First-principles data

At the DFT-r2SCAN level, Pd2Al3 (P-3m1, trigonal) (D5₁₃ structure, (10-11)[-12-10] shear, all other stress components relaxed) (remark: not checked against measurements; the indices depend on the axes' setting, which may be turned 180° about c from the usual one; in r2SCAN an instability sets in before the peak) shows a shear strain (engineering) at peak stress of 25.7 %.
According to RPBE, SrF2 (Fm-3m, cubic) (cubic fluorite, shear plane (001), shear direction [100], all other σ_ij = 0) (remark: not checked against measurements; in r2SCAN an instability sets in before the peak) has a shear strain (engineering) at peak stress of 38.5 %.
At the RPBE level, Re (P6_3/mmc, hexagonal) (pure shear stress on the (10-10) plane in the [-12-10] direction) (remark: not checked against measurements; in r2SCAN the structure is unstable, or nearly so, even before it's strained; earlier instabilities weren't tested) shows a shear strain (engineering) at peak stress of 17.5 %.
According to DFT-r2SCAN, ZnTe (F-43m, cubic) (pure shear stress on the (111) plane in the [1-10] direction) (remark: not checked against measurements; another distortion may set in much earlier) has a shear strain (engineering) at peak stress of 42 %.